Crystal; Space group; System; Theory; Remark; Result
neutral Mn atom interacting with a neutral Hf atom in vacuum; -; lowest state found, positive when the dipole vector (− to +) points toward Hf; scalar-relativistic r2SCAN; -; "dipole moment (1.3 Å apart) 0.23 D; dipole moment (1.4 Å apart) -0.04 D; dipole moment (1.5 Å apart) -0.18 D; dipole moment (1.6 Å apart) -0.29 D; dipole moment (1.8 Å apart) -0.07 D; dipole moment (2 Å apart) 0.84 D"
acid dissociation [Ru(C₂HO₄)(H₂O)₅]²⁺ ⇌ [Ru(C₂O₄)(H₂O)₄]⁺ + H₂O + H⁺ in water; -; ligand, in any protonation state: oxalate; PBE0-D3(BJ)/SMD//B3LYP-D4 with no outer waters and a literature proton hydration energy; "the same calculation in ωB97M-V/SMD missed its lab check; the method's mean absolute error on like measurements is 4.1 log units"; pKa at 25 °C -8.0
a free-standing (111) film of 5 cation layers cut from monoclinic (P21/c) ZrO2; -; with 1 HF taken up on each face per 49 Å² cell; one-shot HSE06 on r2SCAN+rVV10 orbitals and geometries; "not checked against measurements; sensitive to the arrangement of H; the k-mesh can miss a band edge"; "ionisation energy (mean of both faces) 8.33 eV; electron affinity (mean of both faces) 2.86 eV; calculated band gap (counting any surface states) 5.47 eV"
CH₃C(CH)N/Mo₃Si(110) (Si-terminated); -; -; rev-vdW-DF2; -; "net Bader charge on the adsorbate -1.90 e; work function change on adsorption (one adsorbate per 1.35 nm²) -0.39 eV; highest harmonic wavenumber of the adsorbate 3055 cm-1"
bare W(110) slab; -; "Ru atom (in C8H10O2Ru; bonded to 6 C, and to W of the surface) of the adsorbed product of the step Ru(dmbd)(CO)3 → Ru(dmbd)(CO)2* + CO* (dmbd = 2,3-dimethylbutadiene), surface concentration Γ = 0.88 nm⁻²"; PBEsol ΔSCF on r2SCAN+rVV10 geometries; "its lab check passed, but had no case like this; its calibration, in a metal, may not carry over; the product may have lower forms; less sure for a transition metal in a compound"; core-level Ru 3d5/2 binding energy (from the Fermi level, calibrated to one measured line) 279.88 eV
zinc-blende InSb; F-43m; Te on Sb's site; DD-RSH-CAM; this method missed its lab check; "highest stable charge 1 e; lowest stable charge 0.00 e"
dipolar dissociation (DD) channel e⁻ + SnF₃(OH) → [OH]⁻ + [SnF₃]⁺ + e⁻ (gas phase); -; -; B2GP-PLYP-D3(BJ)//ωB97X-D3(BJ); not checked against measurements; thermochemical threshold energy at 0 K 12.04 eV
amorphous phase of In-Ga-Zn-O with 1:3:6 cation stoichiometry; -; "Zn atom (bonded to 4 O; to 5 O without the defect; 2.31 Å from the defect) at an O vacancy (charge 0; the missing O was bonded to 2 Ga and 1 Zn; nearest metals Ga at 1.3 Å, Ga at 1.7 Å, Zn at 2.3 Å, Ga at 3.1 Å and Zn at 3.1 Å)"; r²SCAN; "such values missed their lab check; a learned potential made the glass"; "quadrupole coupling C_Q of ⁶⁷Zn 22.8 MHz; field-gradient asymmetry η 0.51"